First-principles data

r2SCAN on HSE06 geometries run on diamond cubic Si in Fd-3m, interstitial Hf, charge +2, spin 1, about C3v symmetry, nucleus: Si with 4 Si at 2.34 to 2.45 Å and 1 Hf at 2.85 Å, 2.85 Å from the atom with the most spin, mean of 3 alike (remark: the ground state is unsure) finished: local spin population from Voronoi analysis = 0.125 electrons